Calculated properties

Crystal  Symmetry  System  Method  Remark  Work function [eV]
(001) CrBr$_{2}$ surface  P4$_{2}$/mnm, #136  film 5.6 angstroms in thickness  r2SCAN  -  5.74
(11$\bar{2}$0) SrAu$_{3}$ surface  R$\bar{3}$m, #166  film 9.3 angstroms in thickness  HSE06  doubtful  4.11
(110) MgLaCuZn surface  F$\bar{4}$3m, #216  film 9.7 angstroms in thickness  r2SCAN+D4+SOC  -  2.94
Ba2Pt4InSn  P-3m1  (10-10) surface, 8.0 Å film  r2SCAN  -  3.43
(001) ScNiP surface  Pnma, #62  film 14.0 angstroms in thickness  PBEsol  -  3.03
(001) NbVMo$_{3}$ surface  Cmcm, #63  film 6.6 angstroms in thickness  r2SCAN  -  4.67
1T-HfTe$_{2}$  -  free-standing 2D crystal, 2-layer  rev-vdW-DF2  -  4.92
(001) Au$_{3}$Ag$_{2}$In$_{2}$ surface  C2/m, #12  film 12.9 angstroms in thickness  MS-PBEl  -  4.65
(100) CoCrAs$_{2}$ surface  Pmn2$_{1}$, #31  film 5.2 angstroms in thickness  LDA  -  4.79
SrCuO$_{2}$  -  (100) slab, thickness ≈ 9 Å, Ni substituted for the outermost Cu  PBEsol  -  2.87
(001) Co$_{8}$Ga surface  I4/mmm, #139  film 3.5 angstroms in thickness  HSE06  doubtful: the cells may be in different spin or electronic states, so their differences needn't come from the stated change  4.13
(001) ScIrGa surface  Pnma, #62  film 15.0 angstroms in thickness  r2SCAN+SOC  -  4.49
CaMg5Pt6  Cmmm  (010) surface, 6.4 Å film  r2SCAN  -  4.22
(110) Ta$_{2}$AuAl surface  P4/mmm, #123  film 4.0 angstroms in thickness  HSE06  -  4.09
Ca$_{3}$IrAl$_{3}$Si$_{2}$  -  (10$\bar{1}$0) slab, thickness ≈ 12 Å, indices referred to the ordered cell, Mg substituted for the outermost Ca  PBEsol  -  4.06
LaGa2Si2  P-3m1  (10-11) surface, 13.0 Å film  PBEsol  -  3.85
(100) YbNi$_{2}$Ge$_{2}$ surface  I4/mmm, #139  film 6.0 angstroms in thickness  r2SCAN  -  3.99
(110) RuCuZn$_{2}$ surface  Fm$\bar{3}$m, #225  film 4.2 angstroms in thickness  HSE06  doubtful  4.29
Ti2Co3Al2  R3m  (11-20) surface, 4.1 Å film  PBEsol  -  3.99
(100) CaRuCuSi$_{2}$ surface  I$\bar{4}$m2, #119  film 11.9 angstroms in thickness  LDA  -  4.21
(110) ScNi$_{2}$Zn surface  P4/mmm, #123  film 8.8 angstroms in thickness  r2SCAN  -  4.03
Nb$_{5}$Ni  -  (010) slab, around 13 Å thick, {110} surface in the parent cubic setting, substitutional Ti on the outermost Nb sites  HSE06  -  4.39
Hf3CuC  Cmcm  (110) surface, 6.3 Å film  r2SCAN  -  3.21
Ta$_{4}$PtNi  -  (101) slab, thickness ≈ 8 Å, Co substituted for the outermost Ni  r2SCAN  -  4.39